DFT results

DFT-PBEsol gives the (110) surface of Ru3Si7 (Im-3m) an E_vac − E_F of 4.64 eV.

DFT-r2SCAN predicts that Ag2InGaS4 (I-4) has a lattice contribution to the thermal conductivity along a at 300 K (Boltzmann transport, r2SCAN functional) of 0.87 W/(m K), a phonon thermal conductivity along b at 300 K from r²SCAN Boltzmann transport calculations of 0.87 W/(m K), a lattice contribution to the c-axis thermal conductivity at 300 K from Boltzmann transport theory at the r2SCAN level of 0.79 W/(m K), a thermal-conductivity-weighted median phonon mean free path at 300 K from r2SCAN BTE calculations of 17.8 nm, a direction-averaged phonon thermal conductivity of the isotopically pure crystal at 300 K from the Boltzmann transport equation with r2SCAN of 0.84 W/(m K) and a four-phonon contribution to the total scattering rate of heat-carrying phonons at 300 K (BTE, r2SCAN) of 33.4 %.

DFT-r2SCAN predicts that Co9MnVW (R3m) has a max. atomic moment of 3.47 μB, a J_s of 1.11 T and an abs((N_↑ − N_↓)/(N_↑ + N_↓)) at E_F of 53 %.

G₀W₀@r2SCAN gives O4Sn2Ti (P4_2/mbc) a calculated difference between the direct and fundamental G0W0 band gaps without excitonic effects of 0.04 eV.

r2SCAN+U predicts that Li2Mg5Si4O14 (P-1) (no spin) has a formation energy from the elements of -3.03 eV/atom.

r2SCAN+rVV10 predicts that CaRh6Sn4 (P-6m2) has a theoretical density of 9.50 g/cm3, a formation energy ΔE_cp relative to the most competing phases of 0 meV/atom, a cohesive energy of 5.16 eV/atom and an electronic density of states at the Fermi level N(E_F) of 0.36 per eV per atom.

Boltzmann equation in r2SCAN predicts that Be2P4SiSn (I-4) has a ratio of coherence conductivity κ_c to total lattice thermal conductivity κ_L at 300 K (BTE with the r2SCAN functional) of 0.19 %, a highest-to-lowest directional ratio of lattice thermal conductivity κ_l at 300 K obtained by solving the BTE with r2SCAN force constants of 1.25, a r2SCAN BTE phonon thermal conductivity κ_ph in the direction of poorest heat conduction at 300 K of 36.87 W/(m K), a mean relative phonon linewidth at 300 K (r2SCAN) of 0.3 % and a r²SCAN-calculated mean κ_ph at 300 K of 43.1 W/(m K).

r2SCAN+U gives K2Cu3Ge4SiO14 (P-1) a V/N of 13.2 Å3/atom.